DFT results

titanite-type CaGe2O5 (C2/c), at 4 GPa by DFT (PBEsol) -> m$_h$* (harmonic average over directions) 2.556 m_e, median optical transition energy 9.728 eV
monoclinic C$_{10}$H$_4$F$_3$NO$_2$S (P2$_1$/c, #14), 4 GPa by r²SCAN+D3(BJ) (remark: doubtful) -> m$_h$* (harmonic average over directions) 4.122 m_e